the 180° domain wall on (110) in polar orthorhombic (Pca21) HfO2, with the tetragonal pattern kept and the polar layers shifted by half a cell by r2SCAN+rVV10 -> mean bond length d_av of Hf away from the domain wall 2.143 Å, Hf mean bond length (domain wall) 2.171 Å, ⟨d(Hf)⟩, saddle point of wall motion 2.160 Å
180° domain wall on the (100) plane of Pca2_1 Hf0.5Zr0.5O2, with the tetragonal pattern kept and the polar layers in register, cations ordered in planes that alternate along c by r2SCAN+rVV10 -> mean bond length d_av of Hf away from the domain wall 2.144 Å, mean bond length d_av of Zr away from the domain wall 2.160 Å, Hf mean bond length (domain wall) 2.143 Å, Zr mean bond length (domain wall) 2.158 Å, ⟨d(Hf)⟩, saddle point of wall motion 2.144 Å, ⟨d(Zr)⟩, saddle point of wall motion 2.161 Å